Computed values

N at a subsurface interstitial site of the Ni/Si-terminated NiSi(111) surface, axes b < a < c, 1.3 N atoms/nm², most stable site 2.15 to 4.3 Å deep; rev-vdW-DF2; maximal displacement magnitude among host atoms 0.60 Å; host strain energy E_strain 1.05 eV
atomic C on the Co/Si-terminated CoSi(100) surface, 1.3 C atoms/nm², most stable site; rev-vdW-DF2; maximal displacement magnitude among host atoms 0.85 Å; host strain energy E_strain 1.08 eV
O at a subsurface interstitial site of the Al/Rh-terminated RhAl(110) surface, the most weakly bound atom of an adsorbed layer of 10.6 O atoms/nm² (8 per cell), with the others left on the surface, most stable site up to 2.15 Å deep; rev-vdW-DF2 (remark: the layer reconstructs the surface, and other reconstructions may be lower; a whole plane shifted sideways, so it may depend on the slab's size; metastable, as a structure with another adatom moved lies lower); largest O-induced displacement of a host atom (all O atoms in the cell combined) 1.59 Å; substrate deformation energy per supercell caused by all its O atoms 8.01 eV
the transition state for diffusion of H into the Al/Ni-terminated NiAl(110) surface, 1.4 H atoms/nm², between its most stable site up to 2.15 Å deep and that 2.15 to 4.3 Å deep; rev-vdW-DF2; maximal displacement magnitude among host atoms 0.21 Å; host strain energy E_strain 0.35 eV
atomic O on the Si-terminated tetragonal WSi2(112) surface, the most weakly bound atom of an adsorbed layer of 4.8 O atoms/nm² (4 per cell), with the others left on the surface, most stable site; rev-vdW-DF2; largest O-induced displacement of a host atom (all O atoms in the cell combined) 0.46 Å; substrate deformation energy per supercell caused by all its O atoms 1.54 eV
subsurface interstitial H under the Ir(111) surface, the most weakly bound atom of an adsorbed layer of 15.5 H atoms/nm² (9 per cell), with the others left on the surface, most stable site up to 2.15 Å deep; rev-vdW-DF2; largest H-induced displacement of a host atom (all H atoms in the cell combined) 0.22 Å; substrate deformation energy per supercell caused by all its H atoms 0.61 eV
O adsorbed on Cu(111), 2.0 O atoms/nm², most stable site; rev-vdW-DF2; maximal displacement magnitude among host atoms 0.13 Å; host strain energy E_strain 0.13 eV
atomic H on the Al-terminated γ-TiAl(110) surface, indices of the four-atom cell, 1.5 H atoms/nm², most stable site; rev-vdW-DF2; maximal displacement magnitude among host atoms 0.12 Å; host strain energy E_strain 0.05 eV
subsurface carbon occupying an interstitial position in Si-terminated Mo3Si(110), 1.5 C atoms/nm², most stable site up to 2.15 Å deep; rev-vdW-DF2; maximal displacement magnitude among host atoms 0.92 Å; host strain energy E_strain 1.71 eV
C at a subsurface interstitial site of the Co/Si-terminated CoSi2(110) surface, 1.2 C atoms/nm², most stable site up to 2.15 Å deep; rev-vdW-DF2; maximal displacement magnitude among host atoms 0.96 Å; host strain energy E_strain 1.29 eV
atomic H on the Ru(0001) surface, the most weakly bound atom of an adsorbed layer of 10.5 H atoms/nm² (6 per cell), with the others left on the surface, most stable site; rev-vdW-DF2 (remark: metastable, as a structure with another adatom moved lies lower); largest H-induced displacement of a host atom (all H atoms in the cell combined) 0.05 Å; substrate deformation energy per supercell caused by all its H atoms 0.07 eV
the transition state for diffusion of F into the Al/Ir-terminated IrAl(110) surface, 2.0 F atoms/nm², between its most stable site up to 2.15 Å deep and that 2.15 to 4.3 Å deep; rev-vdW-DF2; maximal displacement magnitude among host atoms 0.45 Å; host strain energy E_strain 2.72 eV
transition state for diffusion of H into the stepped Mo(321) surface, 1.8 H atoms/nm², between its most stable site up to 2.15 Å deep and that 2.15 to 4.3 Å deep; rev-vdW-DF2; maximal displacement magnitude among host atoms 0.19 Å; host strain energy E_strain 0.30 eV
transition state for diffusion of B into the ferromagnetic Co(0001) surface, 2.1 B atoms/nm², between its most stable site on the surface and that up to 2.15 Å deep; rev-vdW-DF2; maximal displacement magnitude among host atoms 0.34 Å; host strain energy E_strain 1.43 eV
Al/Co-terminated CoAl(110) with O at the transition state for inward diffusion, the most weakly bound atom of an adsorbed layer of 10.3 O atoms/nm² (7 per cell), with the others left on the surface, between its most stable site on the surface and that up to 2.15 Å deep; rev-vdW-DF2 (remark: magnetic, but relaxed without spin); largest O-induced displacement of a host atom (all O atoms in the cell combined) 0.99 Å; substrate deformation energy per supercell caused by all its O atoms 4.45 eV
atomic Si on the Al-terminated θ-CuAl2(001) surface, 1.4 Si atoms/nm², most stable site; rev-vdW-DF2; maximal displacement magnitude among host atoms 0.18 Å; host strain energy E_strain 0.25 eV